Nb₄Se₃S₅ (space group P3m1, no. 156)
functional: rev-vdW-DF2
remark: doubtful: it includes the strain energy of another functional's geometry
total energy with respect to the Cm configuration with 58% unlike-atom pairs: 1.482 meV atom⁻¹

Ta₄Se₃S₅ (space group R3m, no. 160)
functional: TM
remark: doubtful: it includes the strain energy of another functional's geometry
total energy with respect to the Cm configuration with 58% unlike-atom pairs: 1.645 meV atom⁻¹